DFT results

formula & case & functional & remark & result \\
\hline
NH₂NH on Ir(111) with 7.8 preadsorbed F atoms per nm² & surface cell area 1.03 nm² & r2SCAN+rVV10//rev-vdW-DF2 & the same calculation in rev-vdW-DF2 missed its lab check on clean surfaces & energy of formation from NH₃(g) and H₂(g) -0.96 eV; adsorption energy penalty vs. the clean surface (positive = weaker binding) -1.24 eV \\
near-interfacial interstitial H in a stack of nitrided SiO₂ on the polar faces of 4H-SiC & 1.2 Å into the amorphous SiO2 from interface 2, the C face, (000-1), of 4H-SiC against nitrided SiO2, bonded to 1 N at charge +1, bonded to 1 O at charge -1, Fermi level at the VBM of 4H-SiC, against H2 molecules & HSE06 & one site in one model; its depth differs with its charge; not checked against measurements & formation energy (q = +1) -1.64 eV \\
oxygen vacancy (V_O) close to the interface between amorphous HfO₂ and amorphous InGaZn₄O₇ & 5.4 Å from interface 1 in a-HfO₂, coordinated by 3 Hf, E_F at the a-InGaZn₄O₇ VBM, chemical potential referenced to O₂ molecules & HSE06 & one site in one model; the defect moves or rebonds away from this site; not converged with the cell's size; a lower structure may be missing; not checked against measurements & formation energy (q = +2) -2.34 eV \\
cyclo[CH₂CH₂CHCHCH] adsorbed on silicon-terminated C54-TiSi₂(111) & - & rev-vdW-DF2 & this method missed its lab check & energy of formation from CH₄(g) and H₂(g) 4.69 eV \\
O vacancy near the interface in HfO₂/SiO₂/Si(001) & 0.5 Å into the amorphous SiO2 from interface 2, the first interface of SiO2 with HfO2, at a site bonded to 2 Hf + 1 Si, Fermi level at the VBM of Si, against O2 molecules & HSE06 & one site in one model; the defect moves or rebonds away from this site; not checked against measurements & formation energy (q = +2) 3.73 eV \\
Mo(EtCp) adsorbed on Mo(110) & - & rev-vdW-DF2 & this method missed its lab check & formation energy with Mo(s), CH₄(g) and H₂(g) as reference states 5.65 eV \\
Ru(CH₃)Cl₃ adsorbed on the Ru(0001) surface & - & rev-vdW-DF2 & this method missed its lab check & ΔE_form (ref. Ru(s), CH₄(g), HCl(g), H₂(g)) -2.64 eV \\
V_O in a-In-Ga-Zn-O (In:Ga:Zn = 5:1:6) & mean over sites, Fermi level at the conduction band minimum, against ½O₂ & HSE06 (relaxed in HSE06) & a learned potential made the glass; not checked against measurements; some of its traps are shallow in r2SCAN, and may ionise in a larger cell & defect formation energy, q = 0 3.17 eV \\
SiC(CH3)(NCH3)2 adsorbed on Co(0001) & - & RPBE//rev-vdW-DF2 & the same calculation in rev-vdW-DF2 missed its lab check; some starts fell apart, so it may be short-lived & formation energy w.r.t. CH₄(g) + NH₃(g) + SiH₄(g) + H₂(g) 6.45 eV \\
hole-induced peroxide defect (self-trapped holes, net charge +2) in amorphous In-Ga-Zn oxide of atomic ratio In:Ga:Zn = 2:3:1 & on atoms within a few Å of an O site at the top of the valence band, originally bonded to Ga at 1.89 Å, Zn at 2.12 Å, In at 2.24 Å, In at 2.33 Å, Fermi level at the conduction band minimum, against the perfect film & DD-PBE0 & a learned potential made the glass; not checked against measurements, and a related check on crystals missed; one site in one model & defect formation energy, q = +2 4.97 eV \\
Al(CH₃)₂ on Al/Ni-terminated NiAl(110) & - & r2SCAN+rVV10//rev-vdW-DF2 & the same calculation in rev-vdW-DF2 missed its lab check & formation energy with Al(s), CH₄(g) and H₂(g) as reference states 0.18 eV \\
SiFN(CH₃)₂ adsorbed at the Ni-terminated (100) face of δ-Ni₂Si, with axes b < a < c & - & r2SCAN+rVV10//rev-vdW-DF2 & the same calculation in rev-vdW-DF2 missed its lab check & formation energy relative to CH₄(g), NH₃(g), SiH₄(g), HF(g) and H₂(g) -1.56 eV \\